Computed values

Task: estimate the GGA-PBEsol result for Al2CuNi3 (P3m1) (biaxial ε∥ = +1.2%, (11-20) plane).
Answer: mean atomic volume 11.9 Å³/atom